Calculations on the reaction O-H* + O-La(OH)2* → (O)2La(OH)* + H2O (condensation; following O-H* + LaCp3 → O-La(C5H5)2* + CpH and then O-La(C5H5)2* + H2O → O-La(C5H5)(OH)* + CpH and then O-La(C5H5)(OH)* + H2O → O-La(OH)2* + CpH; the grafted La is bonded to one O and two OH of the surface) on hydroxylated α-Al₂O₃(0001), with 15.3 bridging OH per nm² (simulation cell of area 1.37 nm²) with HSE06-D3(BJ)//r2SCAN+rVV10 (remark: not checked against measurements) yield an Ea of 0.61 eV, a reverse energy barrier from the product state before desorption of 0.09 eV and an overall Ea (max. rise from any state to a later state, incl. desorption) of 1.53 eV. With GGA-PBEsol, we obtain for the surface step with line direction [001] on the (110) plane of tungsten disilicide (unreconstructed (1×1) single-layer step, C11b lattice, vicinal (320) slab with 11.3 Å-wide terraces, mean over Si sites with coordination 8 within 3.13 Å) a displacement u⊥ from the bulk lattice site (normal to the vicinal plane, positive outwards) of 0.02 Å and a mean bond-length relaxation (d − d_bulk)/d_bulk of 0.0 %. Calculations on one nitrogen atom introduced into the amorphous Ti₃₅Al₁₅N₅₀ structure (in one cell, at the most stable site, with nearby atoms Al 1.88, Ti 2.05, Ti 2.08, Ti 2.09, Ti 2.09 Å away, without zero-point energy) with r²SCAN (remark: not checked against measurements; a learned potential made the glass) yield a solution energy per atom at the energetically most favourable site, relative to N₂(g) of -1.98 eV. Calculations on an O atom (bonded to 1 In and 2 Ga; 2.90 Å from the defect) at an O vacancy holding one H (charge -1; as H on metal; the missing O was bonded to 1 In and 2 Ga; nearest metals Ga at 1.8 Å, Ga at 2.0 Å, In at 2.4 Å, Ga at 2.8 Å and In at 3.1 Å) in amorphous ternary oxide containing indium and gallium in a mole ratio of 2 to 1 with LAK on r2SCAN geometries (remark: such values missed their lab check; a learned potential made the glass; it may ionize in a larger cell; metals trap two of the electrons, and in HSE06 such forms are almost never as stable as charge +1) yield a ¹⁷O quadrupole coupling C_Q (eQV_zz/h) of 4.63 MHz.